compound; space group; system; functional; remark; result; expt.
ordered Ga1.5Al0.5O3; R3, no. 146; neutral Al antisite on the Ga site (Al_Ga) (site 3 of 3), 40 atoms per supercell, pure elements as reference; PBE; -; defect formation energy -2.88 eV; -
Pb3S2Se; P-3m1, no. 164; -; LDA; doubtful: it includes the strain energy of another functional's geometry; formation energy per atom -0.56 eV/atom; -
Mg2CdZn3S3Se3; P31m, no. 157; -; PBE+D3(BJ)+U; -; cell volume per atom 22.6 Å^3/atom; -
GeSe2 (germanium diselenide); -; (110) thin film, about 7 Å thick, with sulfur in place of the outermost selenium; r2SCAN; -; WF 4.99 eV; -
CoMn; Pm-3m; (110) surface, 7.9 Å film; MEAM (force field); -; E_surf 1.67 J m-2; -
TiMo3CN3; P3m1, no. 156; -; r2SCAN; -; N(E) within ~0.4 eV of E_F 0.436 states/eV per atom; -
ordered NiGe0.5Si0.5; Pmc2_1, no. 26; -; PBE; -; cell volume per atom 13.0 Å^3/atom; -
MgZnAl4Se8; F-43m, no. 216; -; PBE; -; incompressibility 62 GPa; -
Al2AsSb; P-4m2; neutral Sb vacancy, 32-atom cell, from the pure elements; LDA; doubtful: it includes the strain energy of another functional's geometry; defect formation energy 3.45 eV; -
GaP (gallium phosphide); R-3m, no. 166; (0001)-oriented surface, 12.9 Å thick layer; PBE; -; WF 4.39 eV; GaP (F-43m): work function = 4.7 eV
SrCu2O3; Pmmn; -; PBE; -; N(E) within ~0.4 eV of E_F 0.315 states/eV per atom; -
PtTe2 (platinum ditelluride); P-3m1, no. 164; As at the Te position (As_Te), 1 in every 18 substituted; PBE+D3(BJ); -; "unit cell dimension a 4.034 angstrom; lattice parameter c 5.060 angstrom; average of the 3 shortest interatomic distances from the doping site 2.577 angstrom; relative change in volume per atom -1.183 %"; -
InGa2N3; Imm2, no. 44; (010)-oriented surface, 20.0 Å thick layer; PBE; -; E_surf 1.57 J m-2; -
Hf6C5; C2/m; -; PBEsol; -; theoretical bandgap 0.00 eV; -
Ga2Al2Se5S; Cm; -; PBEsol; -; m_e* 0.19 m0; -
La8O8TeSSe2; C2/m, no. 12; -; PBE; doubtful: it includes the strain energy of another functional's geometry; ΔE_mix vs. P2/m La4O4SSe and P2/m La4O4TeSe 10.23 meV per atom; -